First-principles data

With RPBE ΔSCF on r²SCAN+rVV10 geometries, we obtain for a C atom (bonded to 2 H and O, and to Ir of the surface) of intact adsorbed HCHO on Ir(111), with a quarter layer of O in fcc hollows (2×2) (coverage 0.98 per nm²) (remark: not checked against measurements; at best metastable, as a reacted form is lower) a ΔBE(C 1s) vs. C bonded to 2 H and O in HCHO(g) (adsorbate-free surface work function added) of -4.66 eV.